1. single H trapped at an O vacancy in amorphous In–Zn–O with an In:Zn cation ratio of 1:3, at EF = E_CBM, against ½O2 and ½H2: DD-PBE0 (remark: a learned potential made the glass; not checked against measurements) formation energy spread (1σ) over sites at charge +1 0.35 eV